Computed values

With r²SCAN, we obtain for the potassium magnesium uranium oxide K2MgU3O11 in R-3c a 3p-projected electron count per K site in the occupied bands of 6.0, a band center ε_3p − E_VBM of occupied K states of -11.71 eV, a 6d-projected electron count per U site in the occupied bands of 1.7, a band center ε_6d − E_VBM of occupied U states of -3.51 eV, a 5f-projected electron count per U site in the occupied bands of 2.5 and a band center ε_5f − E_VBM of occupied U states of -2.07 eV.
Calculations on YMgInS4 in Imma with r²SCAN yield a 4d-projected electron count per Y site in the occupied bands of 1.7, a 5s-projected electron count per In site in the occupied bands of 0.9, a band center ε_5s − E_VBM of occupied In states of -6.24 eV, a 5p-projected electron count per In site in the occupied bands of 1.4, a 3p-projected electron count per S site in the occupied bands of 4.9 and a band center ε_3p − E_VBM of occupied S states of -1.77 eV.
Calculations on the Sr-Pd-Cu compound Sr3Pd2Cu in Pnma with r²SCAN yield a 4d-projected electron count per Pd site in the occupied bands of 9.7, a normalized first moment of the occupied Pd 4d projected density of states about E_F of -2.73 eV, a 3d-projected electron count per Cu site in the occupied bands of 9.9 and a normalized first moment of the occupied Cu 3d projected density of states about E_F of -2.82 eV.
With r²SCAN, we obtain for the titanium rhodium germanide Ti2Rh5Ge in Pbam a 3d-projected electron count per Ti site in the occupied bands of 2.7, a normalized first moment of the occupied Ti 3d projected density of states about E_F of -2.85 eV, a 4d-projected electron count per Rh site in the occupied bands of 8.3, a normalized first moment of the occupied Rh 4d projected density of states about E_F of -3.00 eV, a 4s-projected electron count per Ge site in the occupied bands of 1.3 and a normalized first moment of the occupied Ge 4s projected density of states about E_F of -10.00 eV.
Calculations on SrSc2Mg9 in R-3m with r²SCAN yield a 3d-projected electron count per Sc site in the occupied bands of 1.9 and a normalized first moment of the occupied Sc 3d projected density of states about E_F of -0.81 eV.
With r²SCAN, we obtain for NiAlCr4S8 in F-43m a 3d-projected electron count per Ni site in the occupied bands of 8.7, a band center ε_3d − E_VBM of occupied Ni states of -1.51 eV, a 3p-projected electron count per Al site in the occupied bands of 1.6, a 3d-projected electron count per Cr site in the occupied bands of 4.7, a band center ε_3d − E_VBM of occupied Cr states of -2.58 eV and a 3p-projected electron count per S site in the occupied bands of 4.7.
Calculations on BiInSbO6 in P42nm with r²SCAN yield a 5p-projected electron count per In site in the occupied bands of 0.7, a normalized first moment of the occupied In 5p projected density of states about E_F of -4.56 eV, a 5s-projected electron count per Sb site in the occupied bands of 0.7, a normalized first moment of the occupied Sb 5s projected density of states about E_F of -9.16 eV, a 5p-projected electron count per Sb site in the occupied bands of 1.1 and a normalized first moment of the occupied Sb 5p projected density of states about E_F of -5.69 eV.
Calculations on Ca3NiPd8 in R-3m with r²SCAN yield a 3d-projected electron count per Ni site in the occupied bands of 8.8, a normalized first moment of the occupied Ni 3d projected density of states about E_F of -1.87 eV, a 4d-projected electron count per Pd site in the occupied bands of 9.5 and a normalized first moment of the occupied Pd 4d projected density of states about E_F of -2.62 eV.
With r²SCAN, we obtain for the Sc-Ni-Pt-Ga compound Sc2Ni3PtGa2 in P3m1 a 3d-projected electron count per Sc site in the occupied bands of 1.8, a normalized first moment of the occupied Sc 3d projected density of states about E_F of -2.25 eV, a 3d-projected electron count per Ni site in the occupied bands of 8.9, a normalized first moment of the occupied Ni 3d projected density of states about E_F of -1.79 eV, a 5d-projected electron count per Pt site in the occupied bands of 9.0 and a normalized first moment of the occupied Pt 5d projected density of states about E_F of -3.83 eV.
With r²SCAN, we obtain for Ni5InAs in P4/mmm a 4s-projected electron count per As site in the occupied bands of 1.6, a normalized first moment of the occupied As 4s projected density of states about E_F of -12.83 eV, a 4p-projected electron count per As site in the occupied bands of 3.9 and a normalized first moment of the occupied As 4p projected density of states about E_F of -5.25 eV.
With r2SCAN+rVV10, we obtain for the Sr-Mg-Bi compound SrMg2Bi2 in C2/m a 6s-projected electron count per Bi site in the occupied bands of 1.9, a band center ε_6s − E_VBM of occupied Bi states of -10.87 eV, a 6p-projected electron count per Bi site in the occupied bands of 4.8 and a band center ε_6p − E_VBM of occupied Bi states of -2.30 eV.
Calculations on the potassium palladium vanadium sulfide K2PdVS4 in Fddd with r2SCAN+rVV10 yield a 3p-projected electron count per K site in the occupied bands of 6.0, a normalized first moment of the occupied K 3p projected density of states about E_F of -13.87 eV, a 4d-projected electron count per Pd site in the occupied bands of 8.9, a normalized first moment of the occupied Pd 4d projected density of states about E_F of -2.93 eV, a 3d-projected electron count per V site in the occupied bands of 3.8 and a normalized first moment of the occupied V 3d projected density of states about E_F of -2.78 eV.
Calculations on Mg8Pt2In in C2/m with r²SCAN yield a 5d-projected electron count per Pt site in the occupied bands of 9.5, a normalized first moment of the occupied Pt 5d projected density of states about E_F of -3.42 eV, a 5s-projected electron count per In site in the occupied bands of 1.7, a normalized first moment of the occupied In 5s projected density of states about E_F of -5.76 eV, a 5p-projected electron count per In site in the occupied bands of 3.8 and a normalized first moment of the occupied In 5p projected density of states about E_F of -2.37 eV.
Calculations on the cesium chromium plutonium oxide CsCrPuO6 in Imma with r2SCAN+U yield a 5f-projected electron count per Pu site in the occupied bands of 4.7, a normalized first moment of the occupied Pu 5f projected density of states about E_F of -2.95 eV, a 2p-projected electron count per O site in the occupied bands of 4.6 and a normalized first moment of the occupied O 2p projected density of states about E_F of -3.37 eV.
With r²SCAN, we obtain for Y4Zr2Sn3N3 in C2/c a 5p-projected electron count per Sn site in the occupied bands of 2.8, a normalized first moment of the occupied Sn 5p projected density of states about E_F of -2.70 eV, a 2p-projected electron count per N site in the occupied bands of 4.1 and a normalized first moment of the occupied N 2p projected density of states about E_F of -4.39 eV.
Calculations on the Ba-Ca-Pd-Ag compound BaCaPdAg in R3m with r²SCAN yield a 5p-projected electron count per Ba site in the occupied bands of 6.0, a normalized first moment of the occupied Ba 5p projected density of states about E_F of -14.11 eV, a 4d-projected electron count per Pd site in the occupied bands of 9.7, a normalized first moment of the occupied Pd 4d projected density of states about E_F of -2.61 eV, a 4d-projected electron count per Ag site in the occupied bands of 9.9 and a normalized first moment of the occupied Ag 4d projected density of states about E_F of -5.08 eV.